Calculated properties

polar orthorhombic (Pca21) HfO$_2$ (clamped to the polar phase's (001) plane at +1% biaxial strain, in its own lowest orientation) was studied in r2SCAN+rVV10, where its ECN(Hf) equals 6.8, its average first-shell bond length of Hf equals 2.136 Å, its ECN(O) equals 3.4 and its average first-shell bond length of O equals 2.135 Å.
monoclinic Hf$_{0.5}$Zr$_{0.5}$O$_2$ (P21/c) (clamped to the polar phase's (111) plane at -2% biaxial strain, in its own lowest orientation, one quasi-random Hf16Zr16O64 cell) was studied in r2SCAN+rVV10 (remark: the monoclinic phase is strongly distorted), where its ECN(Hf) equals 6.4, its average first-shell bond length of Hf equals 2.113 Å, its ECN(Zr) equals 6.3, its average first-shell bond length of Zr equals 2.123 Å, its ECN(O) equals 3.3 and its average first-shell bond length of O equals 2.121 Å.